Calculated properties

r2SCAN run on SrTiO2(TeO3) (P-1) finished: E_f = -2.6 eV atom⁻¹